DFT results

## Ga2O3 (amorphous), Ga atom (bonded to 4 O at 1.80 to 1.85 Å) (the higher in coupling of 2 such), defect-free, quenched sample 4
r²SCAN with semicore states results
remark: such values missed their lab check; a learned potential made the glass
⁷¹Ga quadrupole coupling C_Q (eQV_zz/h): 10.4 MHz

## short-circuited Mo(110)/Hf0.5Zr0.5O2(001)/Mo(110) capacitor with a polar Pca2_1 film, 8 cation planes thick, ordered alloy, bcc Mo strained to fit the film, abrupt single-domain model, polarization counted from cubic fluorite, with 1/2 F added for each outermost cation at its top interface, at the top electrode
PBEsol with a finer k-mesh on r²SCAN+rVV10 geometries results
remark: the same calculation in r2SCAN+rVV10 missed its lab check; includes any change in the interface's bonding
switching-induced shift of the electron injection barrier (P away from minus toward the electrode): -0.32 eV

## adsorbed CH3C(CH)O on Ru(0001)
r²SCAN+rVV10//rev-vdW-DF2 results
remark: the same calculation in rev-vdW-DF2 missed its lab check
formation energy (gas-phase references: CH4, H2O, H2): 2.29 eV

## gaseous V(CF3)Cl3, name: trichloro(trifluoromethyl)vanadium
PBE0-D3(BJ)//ωB97X-D3(BJ) results
remark: not checked against measurements
ionization energy without geometry relaxation: 9.66 eV
AIE: 9.37 eV
EA_vert: 3.51 eV
adiabatic electron affinity (AEA): 4.03 eV
vertical electron detachment energy of the anion: 4.51 eV

## amorphous In-Ga oxide (In:Ga = 3:1), Ga atom (neighbours O at 1.82, 1.83 and 1.85 Å; H at 1.63 Å; nearest metal Ga at 3.23 Å; 1.63 Å from the defect) at an O vacancy holding one H (charge +1; as H on metal; the missing O was bonded to 3 In and 1 Ga; nearest metals Ga at 1.7 Å, In at 2.2 Å, In at 2.5 Å, Ga at 3.3 Å and In at 3.4 Å)
r2SCAN results
remark: such values missed their lab check; a learned potential made the glass
⁷¹Ga quadrupole coupling C_Q (eQV_zz/h): -7.8 MHz
EFG tensor asymmetry: 0.51

## gaseous Zr(NH2)(NMe2), name: amido(dimethylamido)zirconium
CCSD(T)//ωB97X-D3(BJ) results
remark: not checked against measurements; a ground state's spin is unsure; not a one-electron transition, so may not be a spectrum's first strong band
ionization energy without geometry relaxation: 6.01 eV

## N DB (two Si backbonds) + H near the Si3N4/Si(001) interface, 3.4 Å into the amorphous Si3N4 from interface 1
HISS results
remark: one site in one model; shallow levels aren't counted; a lower structure may be missing
Fermi-level-independent charge state within the band gap of Si: 0.00 e

## pristine α-Al2O3(0001), ordered monolayer of the phosphonic acid C18H39O3P (R-PO(OH)2 → RPO3H* + H*, R = octadecyl, H* on a surface anion), 3.41 molecules per nm², 2 per cell
rev-vdW-DF2 results
remark: this kind of calculation missed its lab check; protons moved, so the layer isn't quite the equation's product; includes a rearrangement of the surface
SAM thickness (uncoated surface's top atom to molecules' top atom, H atoms excluded): 17.8 Å

## gas-phase reaction Sn(tBu)(NMe2)3 + HF → SnF(NMe2)3 + isobutane
transition-state theory on ωB97M(2)//PBE0-D3(BJ) results
remark: not checked against measurements; the barrier from the reactants' complex may be much higher
log10 of the rate per molecule in s⁻¹ at a co-reactant partial pressure of 100 Pa and 200 °C: -9.6
log10 of the rate per molecule in s⁻¹ at a co-reactant partial pressure of 100 Pa and 300 °C: -7.5
log10 of the rate per molecule in s⁻¹ at a co-reactant partial pressure of 100 Pa and 400 °C: -6.0

## gas-phase dissociative ionization e⁻ + AlCl(NHMe) → AlCl⁺ + NHMe + 2 e⁻
r²SCAN-D4//ωB97X-D3(BJ) results
remark: not checked against measurements
thermochemical threshold at 0 K: 11.28 eV

## near-interface Ge dangling bond with three Ge back-bonds at GeO2/Ge(001), 1.5 Å into the Ge from interface 2, total charge 0, reaction: Ge• + H2 → Ge-H + H
r²SCAN + harmonic transition-state theory results
remark: one path at one site in one model; the released atom ends up bonded, not free; the reactants have a lower arrangement; only H's modes are counted; no tunnelling; not checked against measurements
hydrogen/deuterium rate ratio of the forward reaction at 125 °C: 4.4
hydrogen/deuterium rate ratio of the forward reaction at 400 °C: 2.8

## SiI4 adsorbed on Si-terminated TaSi2(10-12)
r²SCAN+rVV10//rev-vdW-DF2 results
remark: the same calculation in rev-vdW-DF2 missed its lab check; some starts fell apart, so it may be short-lived
E_ad (negative = bound): -0.75 eV
formation energy (gas-phase references: HI, SiH4, H2): -3.51 eV

## Σ33 [1-10](441) symmetric tilt CSL boundary in BCC Ta
r2SCAN results
remark: not checked against measurements; may depend on the cell's size
W_sep: 4.25 J m-2

## wet-etch step in which aqueous OH⁻ breaks the Si-O bond of the SiO2 cluster model SiF3-OSiH3, 3 further explicit waters, etchant at 1 mol/L, associative path
PBE0-D3(BJ)/SMD//B3LYP-D4 results
remark: this method missed its lab check
Gibbs energy of activation at 25 °C taken as the largest increase from the reactants or any preceding minimum: 64.2 kJ/mol
common logarithm of the transition-state theory (TST) rate per bond per second in 1 molar etchant at 25 °C: 1.5

## amorphous SiO2 slab bearing 4.1 OH per square nanometer of surface, band of the Si-O stretch of OH bonded to Si (mixed with the motion of the slab's own bonds; bend of OH bonded to Si; 6 modes per cell) at the reacting site before the step O-H* + O-MoCl4* → (O)2MoCl3* + HCl (earlier: MoCl5 binds at O-H and loses Cl as HCl), 1.5 nm² cell
r²SCAN+rVV10 results
remark: such values missed their lab check in r2SCAN+rVV10; one small patch, and a learned potential made the glass
intensity-weighted mean harmonic frequency: 998 cm⁻¹
harmonic frequency with H replaced by D: 969 cm⁻¹

## decomposition of adsorbed TaCl2 to adsorbed TaCl and adsorbed Cl on the nitrogen-terminated (10-11) face of ε-TaN
RPBE//rev-vdW-DF2 results
remark: this method puts whole depositions too far uphill
reaction energy E_rxn, non-interacting separate adsorbates: -0.30 eV

## CH2OH* dissociation into CH2* and OH* on the Hf/N-terminated HfN(100) surface
rev-vdW-DF2 results
remark: the program warned about an electronic state
d(C–O) at the transition state for the bond being cleaved: 2.03 Å
rigid-slab imaginary frequency at the first-order saddle point, given as a positive number: 414 cm⁻¹
net adsorbate charge at the transition state from Bader analysis: -0.93 e
ZPE difference between transition state and initial state: -0.10 eV

## second transition state in the aqueous cleavage of the Si-N bond of Si(OSiH3)2(OH)-NHSiH3 (a cluster model of silicon oxynitride) by water (helped by H3PO4), 3 further explicit waters, etchant at 1 mol/L, associative path; at this point: H transfer
ωB97M-V/SMD//B3LYP-D4 results
Si-N Wiberg bond order (bond to the leaving group): 0.43
IAO charge on the central Si atom: 1.85 e
net atomic charge of the leaving N from IAO population analysis: -0.93 e

## [Cu(NH2OH)2(H2O)4]2+ cation in aqueous media, octahedral, doublet, ligand bound by 1 O on N and 1 amine N, protonated at O on N and amine N; ligand, in any protonation state: hydroxylamine
ωB97M-V/SMD//B3LYP-D4 with 12 explicit outer waters results
intrinsic atomic orbital charge summed over the explicit outer waters: 0.45 e

## peroxide center from intrinsic hole trapping (q = +2) in amorphous indium-gallium-zinc oxide with a metal atom ratio of 1:4:1, mean over sites at the top of the valence band, Fermi level at the conduction band minimum, against the perfect film
r2SCAN results
remark: a learned potential made the glass; not checked against measurements, and a related check on crystals missed
ΔE_f (charge +2): 3.67 eV

## amorphous In-Ga-Zn oxide (In:Ga:Zn = 1:1:4), Zn atom (bonded to 4 O; 3.43 Å from the defect) at an O vacancy (charge +2; the missing O was bonded to 2 In and 2 Zn; nearest metals Zn at 2.4 Å, In at 2.4 Å, In at 2.4 Å, Zn at 2.9 Å and Zn at 3.4 Å)
HSE06 on r²SCAN geometries results
remark: such values missed their lab check; a learned potential made the glass
⁶⁷Zn NQCC (C_Q): 7.1 MHz

## h-BN on monolayer WSe2, N atom (bonded to 3 B at 1.44 Å; 1.8 Å into the h-BN from the interface) in a stack
PBEsol ΔSCF on HSE06+D3(BJ) geometries results
remark: atoms' shifts narrowly missed their lab check; one small model of the interface
core-level N 1s binding-energy shift (relative to the mean line inside the h-BN): -0.08 eV
initial-state part of the N 1s shift (relative to the mean line inside the h-BN): 0.02 eV
final-state (screening) part of the N 1s shift (relative to the mean line inside the h-BN): -0.10 eV

## amorphous oxide with a metal composition of In:Ga:Zn = 4:2:3, O atom (bonded to 1 In and 2 Ga; 3.27 Å from the defect) at an O vacancy (charge 0; the missing O was bonded to 1 In, 1 Ga and 1 Zn; nearest metals Ga at 1.5 Å, Zn at 1.6 Å, In at 2.1 Å, In at 3.2 Å and In at 3.4 Å)
r2SCAN results
remark: not checked against measurements; a learned potential made the glass; with the core hole its sign may differ
initial-state ΔBE(O 1s) vs. the O mean in the defect-free film: -0.10 eV
initial-state O 1s core-level shift (CLS) from the same atom's binding energy in the pristine structure: -0.20 eV

## bare Si(100) in the p(2×2) buckled-dimer reconstruction, Cl atom (bonded to Al) of intact adsorbed AlCl3, coverage 0.85 per nm²
r²SCAN ΔSCF on r²SCAN+rVV10 geometries results
remark: not checked against measurements
chemical shift ΔE_b of the chlorine 2p3/2 binding energy relative to chlorine bonded to aluminum in AlCl3 vapour: -1.90 eV
initial-state contribution to the chlorine 2p3/2 chemical shift from chlorine bonded to aluminum in AlCl3 vapour: -0.27 eV
final-state contribution to the Cl 2p3/2 core-level shift relative to Cl bonded to Al in gas-phase AlCl3: -1.63 eV